The (100) face of WNiPt intermetallic (Ama2) (no spin) was studied in r²SCAN, where its surface energy per unit area equals 2.28 J/m².

Within r²SCAN, a Mn5SiB2(001) slab (I4/mcm) is found to have a surface energy per unit area of 2.12 J/m².

Within r²SCAN, the (0001) face of tungsten molybdenum carbide (W2Mo2C3) (P63/mmc) is found to have a surface energy per unit area of 2.58 J/m².

Within r²SCAN, the (211) surface of Ni7O8 (Fm-3m) is found to have a surface energy per unit area of 1.94 J/m².

The (111) face of carbon subsulfide (C3S2) (Cmce) was studied in r2SCAN+rVV10, where its surface energy per unit area equals 0.11 J/m².

The (10-3) surface of Y4Hf5N10 (P2/m) was studied in LDA, where its surface energy per unit area equals 1.73 J/m².

The (0001) face of ruthenium boride (Ru14B9) (P63/mmc) was studied in r²SCAN, where its surface energy per unit area equals 2.68 J/m².

Within r²SCAN, a Ba3Cu2In2O5Se2(103) slab (I4/mmm) is found to have a surface energy per unit area of 0.74 J/m².

The (110) face of strontium neodymium osmium silicide (SrNd2Os3Si9) (Cm) was studied in r²SCAN, where its surface energy per unit area equals 1.50 J/m².

Within r²SCAN, the (100) face of barium lead zirconium oxide (Ba3PbZrO7) (I4mm) is found to have a surface energy per unit area of 0.93 J/m².

Within r2SCAN+rVV10, a half-Heusler HfPtSn(100) slab is found to have a surface energy per unit area of 2.27 J/m².

Within r2SCAN+rVV10, the (111) surface of Ba2PdH4 (P21/m) is found to have a surface energy per unit area of 0.60 J/m².

Within r²SCAN, the (100) face of copper tantalum niobium oxide (Cu13Ta6Nb6O36) (C2/m) is found to have a surface energy per unit area of 0.83 J/m².

Within r²SCAN, the (130) surface of Ni3V2O8 (Cmce) is found to have a surface energy per unit area of 1.14 J/m².

Within r²SCAN, the (011) surface of La7Mg5Hf3TaO24 (P1) is found to have a surface energy per unit area of 1.35 J/m².

The (210) face of magnesium tin phosphide (MgSnP2) (Pna21) was studied in r²SCAN, where its surface energy per unit area equals 0.79 J/m².

a Mo2TeI2(100) slab (Cmcm) was studied in r2SCAN+rVV10, where its surface energy per unit area equals 0.12 J/m².

a GaAl4Cr2V5O18(01-3) slab (P-1) was studied in r²SCAN, where its surface energy per unit area equals 1.61 J/m².

The (0001) face of magnesium tantalum oxide (Mg5Ta4O15) (P3) was studied in r²SCAN, where its surface energy per unit area equals 0.83 J/m².

Within GGA-PBEsol, the (151) surface of PdPtInPb (Cmcm) is found to have a surface energy per unit area of 0.85 J/m².

The (111) face of lithium bismuthate (LiBiO3) (Pnna) was studied in r²SCAN, where its surface energy per unit area equals 0.86 J/m².

The (110) surface of Na2Ca6Mn8Si15H3O42(BO3) (P1) was studied in r2SCAN+U (remark: may be polar), where its surface energy per unit area equals 0.89 J/m².

The (0001) face of dysprosium oxysulfide (Dy2O2S) (P-3m1) was studied in r²SCAN, where its surface energy per unit area equals 1.13 J/m².

Within r²SCAN, the (101) face of strontium magnesium oxide (SrMgO2) (Pnma) is found to have a surface energy per unit area of 1.15 J/m².

Within r²SCAN, the (100) face of strontium palladium silicide (SrPdSi) (P213) is found to have a surface energy per unit area of 1.14 J/m².

Within r²SCAN, a GeSiB5(21-1) slab (P21/c) is found to have a surface energy per unit area of 2.30 J/m².

Within GGA-PBEsol, the (311) face of barium iridium tantalum oxide (Ba2IrTaO6) (Fm-3m) is found to have a surface energy per unit area of 1.48 J/m².

Within r²SCAN, a brannerite-type zinc metavanadate(20-1) slab is found to have a surface energy per unit area of 0.75 J/m².

Within r²SCAN, the (110) face of scandium zirconium oxide (Sc2ZrO4) (Cmcm) is found to have a surface energy per unit area of 1.18 J/m².

The (211) surface of LuNi (Pm-3m) (no spin) was studied in r²SCAN, where its surface energy per unit area equals 1.46 J/m².

The (110) surface of Fe3Co (P4/mmm) was studied in r²SCAN, where its surface energy per unit area equals 2.79 J/m².

The (100) face of molybdenum nickel boride (MoNi10B3) (Fm-3m) (no spin) was studied in r²SCAN, where its surface energy per unit area equals 2.59 J/m².